DFT results

Within PBEsol, a two-dimensional crystal of CrBr2Cl is found to have a calculated energy gap of 1.51 eV.

The (100) surface of Li2PbGeS4 (I-42m) (9.7 Å film) was studied in HSE06@PBE, where its calculated energy gap equals 2.73 eV. As measured, bulk Li2PbGeS4 (tetragonal, I-42m) has a band gap of 2.41 eV.

Within HSE06@PBE, SnGeO4 (F222) is found to have a calculated energy gap of 3.01 eV.

cubic CsPbCl3 (Pm-3m) was studied in PBEsol, where its calculated energy gap equals 1.74 eV.